Simulation summary

initially bare amorphous InGaZnO4, then modified (added HCl: 6.0 per nm²), recoil ejection of H2O from the surface, kick along the outward normal to the group H2O as a whole, which has 1 O-Ga bond to the surface and whose O lies 1.87 Å below the highest atom, 1.16 nm² cell at 0 K, one trajectory after a recoil of 2.936 eV; r2SCAN molecular dynamics (remark: may be off, as the trajectory didn't conserve energy well; a learned potential made the glass); normal kinetic energy of H2O at 140.8 fs 0.27 eV; normal kinetic energy of H2O at 169.3 fs 0.28 eV; normal kinetic energy of H2O at 197.8 fs 0.27 eV